Computed values

At the HISS level, the (11-20) surface plane of hexagonal BaAgSi [P6_3/mmc] (8.7 Å film) shows an electronic density of states near the Fermi level (within about 0.2 eV) of 0.657 states/eV per atom.

At the SOGGA level, Ag4Te11SI4 [P1] (far pair) shows a theoretical maximum gap around the Fermi energy of 1.021 eV and a theoretical E_gap (HOMO-LUMO) of 1.021 eV.

At the DFT (r2SCAN) level, InGaAl2B2As6 [Pm] shows a reciprocal of the direction-averaged inverse hole effective mass of 0.190 m0 and a formation energy referenced to the Pm phases of InAlBAs3 and GaAlBAs3 of 2.718 meV atom⁻¹.

According to DFT (LDA), the (110) surface plane of tetragonal YSc4 [I4/mmm] (7.0 Å film) has a theoretical bandgap of 0.00 eV.

At the HISS level, a (100) film of Fe3Ir (about 8 Å thick ({0001} on the underlying hexagonal axes), with Co for the outermost Fe) shows an electronic density of states near the Fermi level (within about 0.2 eV) of 0.246 states/eV per atom, a DOS spin polarization near E_F of -17.37 % and a maximum atom-resolved spin moment of 3.297 μB.

At the DFT-PBEsol level, a neutral Al vacancy (site 2 of 4) in TiAl7 [C2/m] (32-atom cell) shows an average outward displacement of the defect's nearest neighbors of -0.037 Å and a max. displacement of host atoms of 0.082 Å.

At the hybrid DFT (HSE06) level, a cadmium dopant on a calcium site (Cd(Ca)) in tetragonal CaMg2Au2 [I4/mmm] (1 in 5) shows an electronic density of states near the Fermi level (within about 0.4 eV) of 0.333 states/eV per atom.

At the DFT (r2SCAN) level, tetragonal W2IrRh [P4/mmm] shows a formation enthalpy of -0.22 eV atom⁻¹.

At the PET-OMat-S (machine-learned potential) level, Hf2Au2In [P42/mnm] shows a formation enthalpy of -0.47 eV atom⁻¹.

At the BEEF-vdW level, a (100) film of Y2Mo2Ge2C (about 9 Å thick (on the ordered crystal's own axes), with W for the outermost Mo) shows an electron work function of 3.85 eV.

According to DFT-PBEsol, a bromine dopant on a selenium site (Br(Se)) in rhombohedral Y8SiTe3Se3 [R-3m] (1 in 6) has an electronic density of states near the Fermi level (within about 0.4 eV) of 0.462 states/eV per atom.

At the hybrid DFT (HSE06) level, the (10-10) surface plane of hexagonal ZrTaAlC [P6_3mc] (13.7 Å film) shows an electronic density of states near the Fermi level (within about 0.2 eV) of 0.436 states/eV per atom.

At the hybrid DFT (HSE06) level, the (110) surface of Ag4CuIn [P4/mmm] (8.4 Å film) (remark: doubtful: it includes the strain energy of another functional's geometry) shows a surface formation energy of 0.79 J m⁻².

According to hybrid DFT (HSE06), the (010) surface plane of orthorhombic LaCo2Ga5 [Immm] (17.1 Å film) has an electronic density of states near the Fermi level (within about 0.2 eV) of 0.361 states/eV per atom.

According to DFT-PBEsol, Pt6Al8Si [R-3] has a volume of 15.7 Å3/atom.

At the DFT (r2SCAN) level, C substituting for N (site 2 of 7) in Cr2Ti3Hf2N7 [R3m] (14.3% C) shows an electronic density of states near the Fermi level (within about 0.4 eV) of 0.289 states/eV per atom, a DOS spin polarization near E_F of -8.58 %, a total spin magnetic moment of the cell of 4.857 μB and a maximum atom-resolved spin moment of 2.583 μB.

At the DD-RSH-CAM level, an antimony dopant on a phosphorus site (Sb(P)) (next to 3 B) in rhombohedral Al2B3P4As [R3m] (1 in 16) shows a theoretical maximum gap around the Fermi energy of 1.235 eV and a theoretical E_gap (HOMO-LUMO) of 1.235 eV.

According to DFT-PBEsol, a neutral vacancy on the tungsten sublattice (V(W)) in rhombohedral TaWMoP3 [R3] (24-atom cell, from the pure elements) has a formation energy of 1.89 eV.

According to DFT (r2SCAN), a niobium dopant on a zirconium site (Nb(Zr)) (site 3 of 3) in tetragonal ordered Zr0.625Ti0.375N [P4/mmm] (5% Nb) has an electronic density of states near the Fermi level (within about 0.4 eV) of 0.383 states/eV per atom.

At the hybrid DFT (HSE06) level, tetragonal Cs2MoOF5 [I4mm] shows a maximum atom-resolved spin moment of 0.910 μB.

At the DFT (LDA) level, a neutral vacancy on the nickel sublattice (V(Ni)) (next to 6 Al and 6 Ni) in rhombohedral Ni2CuAl4 [R3m] (28-atom cell) shows an electronic density of states near the Fermi level (within about 0.4 eV) of 0.485 states/eV per atom.

At the DFT-PBEsol level, neutral antisite copper on the cobalt sublattice (Cu(Co)) in rhombohedral Ag3CuCo2Sn2 [R-3m] (32-atom cell) shows an electronic density of states near the Fermi level (within about 0.4 eV) of 0.602 states/eV per atom and a DOS spin polarization near E_F of -3.84 %.

At the SevenNet-0 (machine-learned potential) level, Sn6B3O9Br2Cl [R3] shows a highest phonon frequency at q = 0 for the cell used in the calculation of 1161 cm⁻¹ and a formation energy referenced to the P321 phases of Sn2BO3Br and Sn2BO3Cl of 1.599 meV atom⁻¹.

According to hybrid DFT (HSE06), the (010) surface plane of triclinic CrAu8Ag2 [P-1] (9.8 Å film) (remark: not the ground state; doubtful: it includes the strain energy of another functional's geometry) has a surface formation energy of 1.02 J m⁻².